{"formula": "a-In15.1Sn15.1Zn8.5O61.3", "xc": "r²SCAN+rVV10", "remark": "a learned potential made the glass", "isochoric specific heat capacity from harmonic phonons at 100 K [J g⁻¹ K⁻¹]": 0.170, "isochoric specific heat capacity from harmonic phonons at 150 K [J g⁻¹ K⁻¹]": 0.248, "isochoric specific heat capacity from harmonic phonons at 200 K [J g⁻¹ K⁻¹]": 0.308, "isochoric specific heat capacity from harmonic phonons at 250 K [J g⁻¹ K⁻¹]": 0.352, "isochoric specific heat capacity from harmonic phonons at 300 K [J g⁻¹ K⁻¹]": 0.384, "isochoric specific heat capacity from harmonic phonons at 400 K [J g⁻¹ K⁻¹]": 0.424}
{"formula": "amorphous In71Ga23Sn6 oxide", "xc": "r²SCAN+rVV10", "remark": "a learned potential made the glass", "isochoric specific heat capacity from harmonic phonons at 100 K [J g⁻¹ K⁻¹]": 0.171, "isochoric specific heat capacity from harmonic phonons at 150 K [J g⁻¹ K⁻¹]": 0.248, "isochoric specific heat capacity from harmonic phonons at 200 K [J g⁻¹ K⁻¹]": 0.307, "isochoric specific heat capacity from harmonic phonons at 250 K [J g⁻¹ K⁻¹]": 0.351, "isochoric specific heat capacity from harmonic phonons at 300 K [J g⁻¹ K⁻¹]": 0.382, "isochoric specific heat capacity from harmonic phonons at 400 K [J g⁻¹ K⁻¹]": 0.421}
{"formula": "CoCrB metallic glass (atomic ratio Co:Cr:B = 57:30:13)", "xc": "r²SCAN", "remark": "a learned potential made the glass", "isochoric specific heat capacity from harmonic phonons at 100 K [J g⁻¹ K⁻¹]": 0.234, "isochoric specific heat capacity from harmonic phonons at 150 K [J g⁻¹ K⁻¹]": 0.329, "isochoric specific heat capacity from harmonic phonons at 200 K [J g⁻¹ K⁻¹]": 0.382, "isochoric specific heat capacity from harmonic phonons at 250 K [J g⁻¹ K⁻¹]": 0.414, "isochoric specific heat capacity from harmonic phonons at 300 K [J g⁻¹ K⁻¹]": 0.435, "isochoric specific heat capacity from harmonic phonons at 400 K [J g⁻¹ K⁻¹]": 0.458}
{"formula": "amorphous B68Ge16Si16 oxide", "xc": "r²SCAN+rVV10", "remark": "a learned potential made the glass", "isochoric specific heat capacity from harmonic phonons at 100 K [J g⁻¹ K⁻¹]": 0.295, "isochoric specific heat capacity from harmonic phonons at 150 K [J g⁻¹ K⁻¹]": 0.425, "isochoric specific heat capacity from harmonic phonons at 200 K [J g⁻¹ K⁻¹]": 0.541, "isochoric specific heat capacity from harmonic phonons at 250 K [J g⁻¹ K⁻¹]": 0.642, "isochoric specific heat capacity from harmonic phonons at 300 K [J g⁻¹ K⁻¹]": 0.731, "isochoric specific heat capacity from harmonic phonons at 400 K [J g⁻¹ K⁻¹]": 0.875}
{"formula": "a-Hf26.4Al7.1Zr3.7O46.4N16.3", "xc": "r²SCAN+rVV10", "remark": "a learned potential made the glass", "isochoric specific heat capacity from harmonic phonons at 500 K [J g⁻¹ K⁻¹]": 0.353, "isochoric specific heat capacity from harmonic phonons at 600 K [J g⁻¹ K⁻¹]": 0.366}
{"formula": "a-Sn14.6Ga10In7.7Zn6.1O61.7", "xc": "r²SCAN+rVV10", "remark": "a learned potential made the glass", "isochoric specific heat capacity from harmonic phonons at 100 K [J g⁻¹ K⁻¹]": 0.174, "isochoric specific heat capacity from harmonic phonons at 150 K [J g⁻¹ K⁻¹]": 0.258, "isochoric specific heat capacity from harmonic phonons at 200 K [J g⁻¹ K⁻¹]": 0.323, "isochoric specific heat capacity from harmonic phonons at 250 K [J g⁻¹ K⁻¹]": 0.371, "isochoric specific heat capacity from harmonic phonons at 300 K [J g⁻¹ K⁻¹]": 0.407, "isochoric specific heat capacity from harmonic phonons at 400 K [J g⁻¹ K⁻¹]": 0.452}
{"formula": "a-SbTe (atomic ratio Sb:Te = 17:83)", "xc": "r²SCAN+rVV10", "remark": "a learned potential made the glass", "isochoric specific heat capacity from harmonic phonons at 100 K [J g⁻¹ K⁻¹]": 0.170, "isochoric specific heat capacity from harmonic phonons at 150 K [J g⁻¹ K⁻¹]": 0.184, "isochoric specific heat capacity from harmonic phonons at 200 K [J g⁻¹ K⁻¹]": 0.189, "isochoric specific heat capacity from harmonic phonons at 250 K [J g⁻¹ K⁻¹]": 0.192, "isochoric specific heat capacity from harmonic phonons at 300 K [J g⁻¹ K⁻¹]": 0.193, "isochoric specific heat capacity from harmonic phonons at 400 K [J g⁻¹ K⁻¹]": 0.195}
{"formula": "a-Sn26.7Zn9.9O63.4", "xc": "r²SCAN+rVV10", "remark": "a learned potential made the glass", "isochoric specific heat capacity from harmonic phonons at 100 K [J g⁻¹ K⁻¹]": 0.169, "isochoric specific heat capacity from harmonic phonons at 150 K [J g⁻¹ K⁻¹]": 0.250, "isochoric specific heat capacity from harmonic phonons at 200 K [J g⁻¹ K⁻¹]": 0.312, "isochoric specific heat capacity from harmonic phonons at 250 K [J g⁻¹ K⁻¹]": 0.359, "isochoric specific heat capacity from harmonic phonons at 300 K [J g⁻¹ K⁻¹]": 0.394, "isochoric specific heat capacity from harmonic phonons at 400 K [J g⁻¹ K⁻¹]": 0.438}
{"formula": "a-In–O–Ga–Zn (16.1 at.% In, 58.1 at.% O, 16.1 at.% Ga and 9.7 at.% Zn)", "xc": "r²SCAN+rVV10", "remark": "a learned potential made the glass", "isochoric specific heat capacity from harmonic phonons at 500 K [J g⁻¹ K⁻¹]": 0.496, "isochoric specific heat capacity from harmonic phonons at 600 K [J g⁻¹ K⁻¹]": 0.511}
{"formula": "amorphous Si oxynitride with 18% N", "xc": "r²SCAN+rVV10", "remark": "a learned potential made the glass", "isochoric specific heat capacity from harmonic phonons at 100 K [J g⁻¹ K⁻¹]": 0.235, "isochoric specific heat capacity from harmonic phonons at 150 K [J g⁻¹ K⁻¹]": 0.386, "isochoric specific heat capacity from harmonic phonons at 200 K [J g⁻¹ K⁻¹]": 0.517, "isochoric specific heat capacity from harmonic phonons at 250 K [J g⁻¹ K⁻¹]": 0.628, "isochoric specific heat capacity from harmonic phonons at 300 K [J g⁻¹ K⁻¹]": 0.723, "isochoric specific heat capacity from harmonic phonons at 400 K [J g⁻¹ K⁻¹]": 0.868}
{"formula": "a-Ti12.8Hf10.1Zr6.2Nb3.6O67.3", "xc": "r²SCAN+rVV10", "remark": "a learned potential made the glass", "isochoric specific heat capacity from harmonic phonons at 100 K [J g⁻¹ K⁻¹]": 0.160, "isochoric specific heat capacity from harmonic phonons at 150 K [J g⁻¹ K⁻¹]": 0.251, "isochoric specific heat capacity from harmonic phonons at 200 K [J g⁻¹ K⁻¹]": 0.324, "isochoric specific heat capacity from harmonic phonons at 250 K [J g⁻¹ K⁻¹]": 0.379, "isochoric specific heat capacity from harmonic phonons at 300 K [J g⁻¹ K⁻¹]": 0.419, "isochoric specific heat capacity from harmonic phonons at 400 K [J g⁻¹ K⁻¹]": 0.471}
{"formula": "a-Hf18.2Al14.9Zn4.1O62.8", "xc": "r²SCAN+rVV10", "remark": "a learned potential made the glass", "isochoric specific heat capacity from harmonic phonons at 500 K [J g⁻¹ K⁻¹]": 0.442, "isochoric specific heat capacity from harmonic phonons at 600 K [J g⁻¹ K⁻¹]": 0.459}
{"formula": "a-Si24.9Ba10.9Al5.2B2.6O24.2N32.1", "xc": "r²SCAN+rVV10", "remark": "a learned potential made the glass", "isochoric specific heat capacity from harmonic phonons at 500 K [J g⁻¹ K⁻¹]": 0.632, "isochoric specific heat capacity from harmonic phonons at 600 K [J g⁻¹ K⁻¹]": 0.668}
{"formula": "a-Hf15.3Zr11.7La8.5Mg4.8O35.8N23.9", "xc": "r²SCAN+rVV10", "remark": "a learned potential made the glass", "isochoric specific heat capacity from harmonic phonons at 100 K [J g⁻¹ K⁻¹]": 0.140, "isochoric specific heat capacity from harmonic phonons at 150 K [J g⁻¹ K⁻¹]": 0.207, "isochoric specific heat capacity from harmonic phonons at 200 K [J g⁻¹ K⁻¹]": 0.258, "isochoric specific heat capacity from harmonic phonons at 250 K [J g⁻¹ K⁻¹]": 0.296, "isochoric specific heat capacity from harmonic phonons at 300 K [J g⁻¹ K⁻¹]": 0.323, "isochoric specific heat capacity from harmonic phonons at 400 K [J g⁻¹ K⁻¹]": 0.357}
{"formula": "a-SiCNO (atomic ratio Si:C:N:O = 22:54:14:10, 2.592 g/cm3)", "xc": "r²SCAN+rVV10", "remark": "a learned potential made the glass", "isochoric specific heat capacity from harmonic phonons at 500 K [J g⁻¹ K⁻¹]": 1.08, "isochoric specific heat capacity from harmonic phonons at 600 K [J g⁻¹ K⁻¹]": 1.19}
{"formula": "amorphous Hf59Y31Ta10 oxide", "xc": "r²SCAN+rVV10", "remark": "a learned potential made the glass", "isochoric specific heat capacity from harmonic phonons at 100 K [J g⁻¹ K⁻¹]": 0.131, "isochoric specific heat capacity from harmonic phonons at 150 K [J g⁻¹ K⁻¹]": 0.194, "isochoric specific heat capacity from harmonic phonons at 200 K [J g⁻¹ K⁻¹]": 0.243, "isochoric specific heat capacity from harmonic phonons at 250 K [J g⁻¹ K⁻¹]": 0.280, "isochoric specific heat capacity from harmonic phonons at 300 K [J g⁻¹ K⁻¹]": 0.306, "isochoric specific heat capacity from harmonic phonons at 400 K [J g⁻¹ K⁻¹]": 0.339}
{"formula": "CoScGe metallic glass (atomic ratio Co:Sc:Ge = 74:13:13)", "xc": "r²SCAN", "remark": "a learned potential made the glass", "isochoric specific heat capacity from harmonic phonons at 500 K [J g⁻¹ K⁻¹]": 0.412, "isochoric specific heat capacity from harmonic phonons at 600 K [J g⁻¹ K⁻¹]": 0.416}
{"formula": "FeCrSiB metallic glass (atomic ratio Fe:Cr:Si:B = 72:6:6:16)", "xc": "r²SCAN", "remark": "a learned potential made the glass", "isochoric specific heat capacity from harmonic phonons at 500 K [J g⁻¹ K⁻¹]": 0.505, "isochoric specific heat capacity from harmonic phonons at 600 K [J g⁻¹ K⁻¹]": 0.513}
{"formula": "a-Ta18.6Mg12.8Hf3.1O65.5", "xc": "r²SCAN+rVV10", "remark": "a learned potential made the glass", "isochoric specific heat capacity from harmonic phonons at 100 K [J g⁻¹ K⁻¹]": 0.142, "isochoric specific heat capacity from harmonic phonons at 150 K [J g⁻¹ K⁻¹]": 0.215, "isochoric specific heat capacity from harmonic phonons at 200 K [J g⁻¹ K⁻¹]": 0.273, "isochoric specific heat capacity from harmonic phonons at 250 K [J g⁻¹ K⁻¹]": 0.317, "isochoric specific heat capacity from harmonic phonons at 300 K [J g⁻¹ K⁻¹]": 0.349, "isochoric specific heat capacity from harmonic phonons at 400 K [J g⁻¹ K⁻¹]": 0.392}
{"formula": "a-Hf20.6Y14.5Al3.1O50N11.7", "xc": "r²SCAN+rVV10", "remark": "a learned potential made the glass", "isochoric specific heat capacity from harmonic phonons at 500 K [J g⁻¹ K⁻¹]": 0.372, "isochoric specific heat capacity from harmonic phonons at 600 K [J g⁻¹ K⁻¹]": 0.384}
{"formula": "NbNiTiZr metallic glass", "xc": "r²SCAN", "remark": "a learned potential made the glass", "isochoric specific heat capacity from harmonic phonons at 500 K [J g⁻¹ K⁻¹]": 0.336, "isochoric specific heat capacity from harmonic phonons at 600 K [J g⁻¹ K⁻¹]": 0.338}
{"formula": "a-Si25.7Ca11.5O62.8", "xc": "r²SCAN+rVV10", "remark": "a learned potential made the glass", "isochoric specific heat capacity from harmonic phonons at 500 K [J g⁻¹ K⁻¹]": 0.928, "isochoric specific heat capacity from harmonic phonons at 600 K [J g⁻¹ K⁻¹]": 0.980}
{"formula": "a-Ta21.4Si8.3O70.2", "xc": "r²SCAN+rVV10", "remark": "a learned potential made the glass", "isochoric specific heat capacity from harmonic phonons at 500 K [J g⁻¹ K⁻¹]": 0.406, "isochoric specific heat capacity from harmonic phonons at 600 K [J g⁻¹ K⁻¹]": 0.424}
{"formula": "a-Si–O–Na (16.7 at.% Si, 50 at.% O and 33.3 at.% Na)", "xc": "r²SCAN+rVV10", "remark": "a learned potential made the glass; the cells have voids", "isochoric specific heat capacity from harmonic phonons at 500 K [J g⁻¹ K⁻¹]": 1.06, "isochoric specific heat capacity from harmonic phonons at 600 K [J g⁻¹ K⁻¹]": 1.10}